Task: estimate the r2SCAN+rVV10 result for a cubic MgO (110) slab model (rock salt, Fm-3m, 10 cation layers, no substrate) (2×2 cell, with 1 × (3 O replaced by 2 N) on each face per 50 Å² cell) (remark: not checked against measurements).
Answer: mean bond length of N bound to 6 cations (inside the film) 2.11 Å and mean Bader charge of N bound to 6 cations (inside the film) -2.33 e